First-principles data

BaMnTeO6 (P312) (temperature: 300) was studied in Boltzmann equation in PET-OMat, on a structure that the potential relaxed and DFT didn't (remark: without scattering by spins), where its mean lattice thermal conductivity κ_L at room temperature (BTE, machine learning potential) equals 5.59 W/(m K), its κ_ph at room temperature along the most thermally conductive direction, from the BTE using a machine learning potential (MLP) equals 6.58 W/(m K), its phonon thermal conductivity κ_ph in the direction where it is lowest, from the Boltzmann equation with an ML potential at room temperature equals 3.62 W/(m K), its ratio of κ_L along the most conductive direction to that along the least conductive at room temperature (Boltzmann transport, ML interatomic potential) equals 1.82, its directionally averaged lattice thermal conductivity κ_L of the isotopically pure crystal at room temperature from the phonon BTE with an ML potential equals 5.65 W/(m K) and its 300 K lattice thermal conductivity (LTC) along a from the Peierls–Boltzmann equation using a machine-learned potential equals 6.58 W/(m K).

Within r2SCANh, P2Te3O11 (P21/c) is found to have a calculated minimum direct band gap of 4.84 eV, a calculated energy gap including spin-orbit interaction of 4.75 eV, a volumetric mass density of 4.59 g/cm3 and a decomposition energy ΔE_d (compound minus competing phases) of 2 meV/atom.

Within TASK, defect chalcopyrite ZnGa2Te4 (I-4) is found to have a calculated E_g^dir − E_g (TASK) of 0.12 eV.

Within r2SCAN+rVV10, a (101)-oriented surface of Zn₃Al₂Te₆ (C2, #5) is found to have a surface energy σ of 0.51 J m⁻².